Compound & Space group & System & Theory & p-projected spin magnetization within the atom's PAW sphere [electrons] \\
\hline
monoclinic hafnium(IV) oxide & P2_1/c, #14 & Lu_Hf-Nb_Hf pair, charge +1, spin 1/2, about C1 symmetry, nucleus: O with 1 Nb at 1.89 Å, 1 Hf at 2.21 Å and 1 Lu at 2.21 Å, 2.85 Å from the atom with the most spin & HSE06 hybrid DFT & 0.021 \\
m-zirconium(IV) oxide & - & Hf_Zr-Ti_Zr pair, charge -2, spin 1, about C1 symmetry, nucleus: O with 2 Zr at 1.98 to 2.06 Å and 1 Ti at 2.15 Å, 2.15 Å from the atom with the most spin & HSE06 hybrid DFT & -0.004 \\